Computed values

At the PBEsol level, rhombohedral ordered Mg<sub>0.5</sub>Zn<sub>0.5</sub>Se (R3m) shows a V/N of 24 A^3/atom.
According to PET-OMAD-S (machine-learned potential), tetragonal Ru<sub>3</sub>TaTi<sub>2</sub> (P4/mmm) (remark: without LO-TO splitting) has a maximum zone-center phonon frequency (no LO-TO splitting) of 331 cm⁻¹.